Simulation summary

MgC2 (P42/mnm, tetragonal), (100) surface plane, 7.8 Å film by HSE06 => mean distance to the closest neighbouring atom 1.550 Å, film thickness (nucleus to nucleus) 6.755 Å, smallest interatomic separation 1.243 Å
InCo2Nb2 (P4/mbm, tetragonal), (100) surface plane, 14.0 Å film by r2SCAN => mean distance to the closest neighbouring atom 2.519 Å, film thickness (nucleus to nucleus) 12.40 Å, smallest interatomic separation 2.393 Å
SrBiO2Br (P21/m), (010) surface, 10.6 Å film by HSE06 => mean distance to the closest neighbouring atom 2.360 Å, film thickness (nucleus to nucleus) 8.508 Å, smallest interatomic separation 2.036 Å
VRh (P4/mmm), (110) surface, 21.0 Å film by r2SCAN => mean distance to the closest neighbouring atom 2.600 Å, film thickness (nucleus to nucleus) 19.18 Å, smallest interatomic separation 2.477 Å
Ta4HfC5 (I4/m, tetragonal), (001) surface plane, 8.9 Å film by r2SCAN => mean distance to the closest neighbouring atom 2.146 Å, film thickness (nucleus to nucleus) 6.834 Å, smallest interatomic separation 2.045 Å
InAgAu, slab cut parallel to the (001) plane, about 9 Å thick, with Cu for the outermost Au by PBEsol => mean distance to the closest neighbouring atom 2.641 Å, out-of-plane distance between the outermost atoms 6.416 Å, substituent–host nearest-neighbor distance in the film 2.637 Å
GeTe2 (C2/c, monoclinic), (001) surface plane, 20.1 Å film by r2SCAN => mean distance to the closest neighbouring atom 2.605 Å, film thickness (nucleus to nucleus) 18.26 Å, smallest interatomic separation 2.581 Å
AlIn4PAs4 (I-4m2, tetragonal), (100) surface plane, 4.2 Å film by HSE06 => mean distance to the closest neighbouring atom 2.510 Å, film thickness (nucleus to nucleus) 2.928 Å, smallest interatomic separation 2.393 Å
Hf3Ge2 (P4/mbm, tetragonal), (101) surface plane, 9.7 Å film by r2SCAN => mean distance to the closest neighbouring atom 2.684 Å, film thickness (nucleus to nucleus) 9.021 Å, smallest interatomic separation 2.580 Å
Pd3Hf5 (P4/mmm, tetragonal), (110) surface plane, 9.1 Å film by r2SCAN => mean distance to the closest neighbouring atom 2.732 Å, film thickness (nucleus to nucleus) 7.379 Å, smallest interatomic separation 2.655 Å
In2AuPd2 (P4/mbm, tetragonal), (100) surface plane, 3.7 Å film by r2SCAN => mean distance to the closest neighbouring atom 2.725 Å, film thickness (nucleus to nucleus) 2.659 Å, smallest interatomic separation 2.718 Å
CrHfP (P-62m, hexagonal), (10-10) surface plane, 5.7 Å film by PBEsol => mean distance to the closest neighbouring atom 2.456 Å, film thickness (nucleus to nucleus) 4.384 Å, smallest interatomic separation 2.329 Å